Computed values

## Cl interstitial defect in a low-density amorphous InGaZnO$_{4}$ network (5.24 g cm⁻³), E$_{F}$ = E$_{CBM}$, μ = ½E(Cl$_{2}$)
HSE06 (relaxed in HSE06) results
remark: a learned potential made the glass; not checked against measurements
std. dev. of formation energy over sites, q = -1: 0.30 eV

## a-InGaZnO (In:Ga:Zn = 4:2:3) with one O atom replaced by Cl, E$_{F}$ at the CBM, chemical potentials referenced to ½Cl$_{2}$ and ½O$_{2}$
HISS results
remark: a learned potential made the glass; not checked against measurements; some of its traps are shallow in r2SCAN, and may ionise in a larger cell
std. dev. of formation energy over sites, q = -1: 0.61 eV

## O-vacancy defect in a-In-Ga-Zn-O of metal composition In:Ga:Zn = 10:1:1 (atomic), E$_{F}$ = E$_{CBM}$, μ = ½E(O$_{2}$)
DD-PBE0 results
remark: a learned potential made the glass; not checked against measurements; some of its traps are shallow in r2SCAN, and may ionise in a larger cell
std. dev. of formation energy over sites, q = 0: 0.44 eV

## a-InGaZnO (In:Ga:Zn = 3:1:1) with one O atom replaced by Cl, E$_{F}$ at the CBM, chemical potentials referenced to ½Cl$_{2}$ and ½O$_{2}$
DD-PBE0 results
remark: a learned potential made the glass; not checked against measurements; some sites trap no further electrons
std. dev. of formation energy over sites, q = +1: 0.65 eV